Computed values

Q: What does AM05 give for a neutral In interstitial in InGa2AlAs4 in I-4 (40-atom cell, from the pure elements) (remark: doubtful: it includes the strain energy of another functional's geometry)?
A: The formation energy is 3.60 eV.

Q: What does r2SCAN give for neutral niobium on the zirconium site (site 2 of 2) in rhombohedral N₅NbTi₂Zr₂ in R3m (40-atom simulation cell, with respect to the elemental phases)?
A: The formation energy is 1.25 eV.

Task: estimate the PET-MAD-S 1.6 (machine-learned potential) result for neutral bromine on the iodine site in triclinic Br₃Cu₂HgI in P1 (35-atom simulation cell, with respect to the elemental phases).
Answer: formation energy -0.18 eV

Task: estimate the r2SCAN+SOC result for a neutral lanthanum-site vacancy (site 3 of 5) in tetragonal La₁₂ScY₃ in P4/mmm (32-atom simulation cell, with respect to the elemental phases) (remark: doubtful: it includes the strain energy of another functional's geometry).
Answer: formation energy 1.76 eV

Q: What does r2SCAN give for a neutral iron-site vacancy (site 4 of 4) in cubic CoFe₁₅ in Pm3̄m (in the iron-rich limit, using a cell of 32 atoms)?
A: The formation energy is 2.12 eV.

Task: estimate the AM05 result for neutral magnesium on the palladium site (5-fold site) in tetragonal Ge₄MgPd₃Sr₂ in P4̄m2 (30-atom simulation cell, with respect to the elemental phases) (remark: doubtful: it includes the strain energy of another functional's geometry).
Answer: formation energy 1.16 eV

Task: estimate the SCAN+rVV10 result for the neutral zinc self-interstitial in trigonal strontium zincate in P3₁21 (36-atom simulation cell, with respect to the elemental phases) (remark: doubtful: it includes the strain energy of another functional's geometry).
Answer: formation energy 2.36 eV

Q: What does optPBE-vdW give for neutral germanium on the cobalt site in cubic CoGeMnTi in F4̄3m (32-atom simulation cell, with respect to the elemental phases) (remark: doubtful: it includes the strain energy of another functional's geometry)?
A: The formation energy is 3.30 eV.

Q: What does LDA give for a neutral antimony-site vacancy (site 4 of 4) in triclinic Ga₆InSb₇ in P1 (28-atom simulation cell, with respect to the elemental phases) (remark: doubtful: it includes the strain energy of another functional's geometry)?
A: The formation energy is 2.84 eV.

Q: What does optB86b-vdW give for a neutral silicon-site vacancy (next to 4 Ge) in monoclinic ordered Sn₀.₁₂₅Ge₀.₇₅Si₀.₁₂₅ in Cm (48-atom simulation cell, with respect to the elemental phases) (remark: doubtful: it includes the strain energy of another functional's geometry)?
A: The formation energy is 1.48 eV.

Task: estimate the HSE06 result for neutral scandium on the indium site (4-fold site) in orthorhombic In₂S₄Sc in Imma (28-atom simulation cell, with respect to the elemental phases) (remark: doubtful: it includes the strain energy of another functional's geometry).
Answer: formation energy -2.97 eV

Q: What does r2SCAN give for a neutral tellurium-site vacancy (site 3 of 6) in trigonal HgMg₃Te₆Zn₂ in P3m1 (36-atom simulation cell, with respect to the elemental phases)?
A: The formation energy is 3.69 eV.

Q: What does r2SCAN+SOC give for a neutral tin-site vacancy in tetragonal FS₂SnSr in P4/nmm (40-atom simulation cell, with respect to the elemental phases) (remark: doubtful)?
A: The formation energy is 2.45 eV.

Q: What does r2SCAN give for a neutral Y vacancy (site 2 of 3) in Y5HfN6 in C2/m (36-atom cell, from the pure elements)?
A: The formation energy is 4.85 eV.

Task: estimate the r2SCAN-L result for a neutral tungsten-site vacancy in tetragonal Pt₂Si₄TiW in P4/mmm (32-atom simulation cell, with respect to the elemental phases) (remark: doubtful: it includes the strain energy of another functional's geometry).
Answer: formation energy 0.63 eV

Task: estimate the WC result for a neutral selenium-site vacancy (site 1 of 6) in monoclinic ordered Mg₀.₃₇₅Cd₀.₆₂₅Se in Pm (32-atom simulation cell, with respect to the elemental phases) (remark: doubtful: it includes the strain energy of another functional's geometry).
Answer: formation energy 2.91 eV

Q: What does LDA give for a neutral antimony-site vacancy (site 5 of 5) in monoclinic AsIn₆Sb₅ in C2 (36-atom simulation cell, with respect to the elemental phases) (remark: doubtful: it includes the strain energy of another functional's geometry)?
A: The formation energy is 2.86 eV.

Q: What does r2SCAN give for neutral interstitial oxygen in monoclinic BaBr₂H in P2/m (32-atom simulation cell, with respect to the elemental phases)?
A: The formation energy is -2.73 eV.

Q: What does PBEsol give for a neutral lead-site vacancy in monoclinic BaBr₂HgO₂Pb in Cm (28-atom simulation cell, with respect to the elemental phases)?
A: The formation energy is 4.59 eV.

Q: What does PBEsol give for a neutral tungsten-site vacancy (site 2 of 3) in trigonal C₆MoSi₂W₃ in P3m1 (48-atom simulation cell, with respect to the elemental phases)?
A: The formation energy is 2.71 eV.

Q: What does r2SCAN+D3(BJ) give for neutral sulfur on the selenium site (site 1 of 5) in trigonal Hf₃S₅Se₅Zr₂ in P3m1 (45-atom simulation cell, with respect to the elemental phases)?
A: The formation energy is -0.48 eV.

Task: estimate the SOGGA result for neutral aluminum on the ytterbium site in tetragonal Al₂Ga₂Yb in I4/mmm (25-atom simulation cell, with respect to the elemental phases) (remark: doubtful: it includes the strain energy of another functional's geometry).
Answer: formation energy 3.02 eV

Q: What does r2SCAN+rVV10 give for a neutral Zn vacancy (next to 1 Ti, 6 Zn and 7 Zr) in Zr5TiZn6 in Cmmm (36-atom cell, from the pure elements)?
A: The formation energy is 1.99 eV.

Q: What does SCAN give for the neutral magnesium self-interstitial in tetragonal Ag₅MgZn in P4/mmm (28-atom simulation cell, with respect to the elemental phases) (remark: doubtful: it includes the strain energy of another functional's geometry)?
A: The formation energy is -1.00 eV.

Q: What does PBEsol give for a neutral sulfur-site vacancy (site 3 of 3) in trigonal Hg₃S₃Se₅Zn₅ in P3m1 (48-atom simulation cell, with respect to the elemental phases)?
A: The formation energy is 1.68 eV.

Task: estimate the r2SCAN result for the neutral indium self-interstitial in rhombohedral As₇Ga₄In₃ in R3 (28-atom simulation cell, with respect to the elemental phases) (remark: doubtful).
Answer: formation energy 3.12 eV

Q: What does r2SCAN give for a neutral Ni-on-P antisite (9-fold site) in ScNi6P4 in P-6m2 (33-atom cell, from the pure elements) (remark: doubtful: it includes the strain energy of another functional's geometry)?
A: The formation energy is 2.45 eV.

Task: estimate the AM05 result for neutral arsenic on the indium site (site 1 of 3) in triclinic Al₃AsIn₃P₅ in P1 (24-atom simulation cell, with respect to the elemental phases) (remark: doubtful: it includes the strain energy of another functional's geometry).
Answer: formation energy 1.78 eV

Q: What does PET-OMAD-S (machine-learned potential) give for a neutral aluminum-site vacancy (next to 6 Al and 6 Ti) in tetragonal Al₅Ti₄ in I4/mmm (in the aluminum-rich limit, using a cell of 27 atoms)?
A: The formation energy is 2.13 eV.

Task: estimate the PET-OMat-S (machine-learned potential) result for neutral zinc on the zirconium site (site 2 of 2) in tetragonal ScZn₅Zr₄ in P4/mmm (40-atom simulation cell, with respect to the elemental phases).
Answer: formation energy 0.45 eV

Q: What does AM05 give for a neutral aluminum-site vacancy (site 4 of 5) in rhombohedral Al₅As₇Ga₂ in R3m (42-atom simulation cell, with respect to the elemental phases) (remark: doubtful: it includes the strain energy of another functional's geometry)?
A: The formation energy is 3.85 eV.

Task: estimate the HSE06 result for neutral interstitial copper in monoclinic AsIn₄P₂Sb in Cm (32-atom simulation cell, with respect to the elemental phases) (remark: doubtful: it includes the strain energy of another functional's geometry).
Answer: formation energy 1.61 eV